Simulation summary

When the recoil ejection of O from the surface of bare monoclinic HfO2(-111) slab (kick along the outward normal to the O atom, which has 3 O-Hf bonds to the surface and lies 0.46 Å below the highest atom, 1.31 nm² cell at 0 K, one trajectory after a recoil of 10.77 eV) is calculated with r2SCAN molecular dynamics, the outward normal displacement of O at t = 4.81 fs is 0.54 Å, the outward normal displacement of O at t = 10.15 fs is 1.07 Å, the outward normal displacement of O at t = 15.52 fs is 1.51 Å, the outward normal displacement of O at t = 23.76 fs is 2.04 Å, the outward normal displacement of O at t = 33.86 fs is 2.57 Å and the outward normal displacement of O at t = 43.55 fs is 3.00 Å.